First-principles data

formula  space group  system  functional  remark  result  measured
Ni9Co2Mn  I4/mmm, #139  I4/mmm order with 67% unlike pairs  MACE-MPA-0 (machine-learned potential)  -  transverse sound velocity vt of the polycrystalline aggregate 3.430 km s⁻¹; Debye temperature from elastic wave velocities 510.0 K  -
Pt4CoFe  P2_1/m, #11  -  hybrid DFT (HSE06)  -  magnetization M 1.18 μ_B/atom  -
UGe2  Cmmm, #65  +3% biaxial strain in the (100) plane  PET-OMat-S (machine-learned potential)  -  V/N 21.0 Å^3/atom  -
β-quartz-type AlPO4  -  -2% biaxial strain in the (0001) plane  DFT (r2SCAN)  -  E_strain 4.653 meV per atom; mean in-plane stress (negative in compression) -2.459 GPa  -
brownmillerite In2Sr2O5  Ima2, #46  -0.8% biaxial strain in the (100) plane  PBE0  -  calculated VBM–CBM gap 2.99 eV  -
C5H5Br3GaN  P21/c  -  PET-MAD-S 1.6+D3(BJ) (machine-learned potential)  -  G_Hill 4.60 GPa; VRH Young's modulus 11.71 GPa; Poisson's ratio νH in the Hill approximation 0.272  -
CdCu2Sr2O2Se2  I4/mmm, #139  -  hybrid DFT (HSE06)  -  calculated VBM–CBM gap 1.25 eV  -
Sc2PSb  P6_3/mmc, #194  -  DFT-PBEsol  -  N(E) within ~0.2 eV of EF 0.458 states/eV per atom; G_Hill 36.93 GPa; VRH Young's modulus 96.68 GPa; C11 107.2 GPa; C12 55.01 GPa; C13 82.07 GPa  -
PtCo2CrN  P4/mmm, #123  -  DFT (LDA)  -  N(E) within ~0.2 eV of EF 1.461 states/eV per atom; DOS spin polarization near EF -16.17 %; maximum local spin moment 0.482 μB  -
Pt4Cr  I4/m, #87  -  PBEsol+SOC  not the ground state  magnetization M 0.45 μ_B/atom  -
Co5Ge  P-3m1  -  SCAN+rVV10  doubtful: it includes the strain energy of another functional's geometry  E_form -0.12 eV per atom  -
3R graphite (C)  -  +2% uniaxial strain along [0001], other dimensions held  TASK  -  reflectance (589 nm) 25.71 %; n(589 nm) 2.415; k (589 nm) 1.157; n(193 nm) 0.813; k (193 nm) 0.883  unstrained C (diamond, Fd-3m): refractive index 2.417 (white light)
Al3In2Sc2N7  Cm, #8  -0.8% uniaxial strain along [010]  DFT-PBEsol  -  E_strain 0.562 meV per atom; uniaxial stress (tension positive) -2.059 GPa  -
LiNaRb4B2P4  Cm, #8  on the lattice of K4NaLiB2P4  GW (G0W0@HSE06)  -  calculated VBM–CBM gap 3.23 eV  -
Ni4Y2MgSi3  P-4m2, #115  +0.5% biaxial strain in the (110) plane  DFT (r2SCAN)  -  strain perpendicular to the (110) plane -0.490 %  -
ZnPtY2  P4/mmm, #123  -  r2SCAN+rVV10  -  E_form -0.85 eV per atom  -
CoVGe  P-43m, #215  -  DFT-PBEsol  -  V/N 14.0 Å^3/atom  -
In3BP2Sb2  Cm, #8  -  PET-MAD-S 1.6+D3(BJ) (machine-learned potential)  -  E_form 0.05 eV per atom  -
Ag3Ni4Co  P4mm, #99  -  DFT-PBEsol  -  N(E) within ~0.2 eV of EF 1.081 states/eV per atom; DOS spin polarization near EF -66.34 %; maximum local spin moment 1.775 μB  -
TaIr  P4/nmm  -  DFT-PBEsol  -  lowest zone-center optical phonon frequency (negative if imaginary) 83.69 1/cm  -
Zn2Be2NaP3  R-3m, #166  R-3m order with 100% unlike pairs  PET-OMat-S+D3(BJ) (machine-learned potential)  -  V/N 16.0 Å^3/atom  -
FeCeC2  Cc, #9  -  r2SCAN+rVV10  doubtful: it includes the strain energy of another functional's geometry  E_form -0.27 eV per atom  -
AlScMgTe4  I-4, #82  -0.5% uniaxial strain along [110]  hybrid DFT (HSE06)  -  calculated VBM–CBM gap 2.13 eV  -
Si7GeSn6  Imm2, #44  at 8 GPa  DFT-PBEsol  -  V/N 23.5 Å^3/atom  -
WLiNa2O3H3  R3, #146  -  PET-OMAD-S (machine-learned potential)  -  C44 16.61 GPa; Poisson's ratio νH in the Hill approximation 0.270; longitudinal wave velocity of the polycrystalline aggregate 3.995 km s⁻¹; transverse sound velocity vt of the polycrystalline aggregate 2.244 km s⁻¹; Debye temperature from elastic wave velocities 321.6 K  -
TaBiS4  Pnna, #52  -  DFT-PBEsol  -  E_form -0.54 eV per atom  -
CoAgCu2Al6  P3m1  -  DFT-PBEsol  -  bulk modulus K 120 GPa  -
Sn2LaCsO6  P4/mmm, #123  -1.5% uniaxial strain along [001]  PBEsol+D3(BJ)  -  calculated VBM–CBM gap 1.11 eV  -
Ta2Mg2O7  C2/m, #12  on the lattice of Mg2V2O7  DFT-PBEsol  -  mean distance to the closest neighbouring atom 1.858 angstrom; average Ta-site bond length (4 nearest neighbors) 1.844 angstrom  -
AuCuCs2Cl2Br4  I4/mmm, #139  -  MACE-MPA-0 (machine-learned potential)  without LO-TO splitting  maximum zone-center phonon frequency (no LO-TO splitting) 388 1/cm  -
TiTa2Mo  Fm-3m  -  hybrid DFT (HSE06)  doubtful: it includes the strain energy of another functional's geometry  E_form -0.02 eV per atom  -
Ga4As3F3  Cm, #8  -  HSE06@PBE  -  calculated minimum direct band gap 1.640 eV  -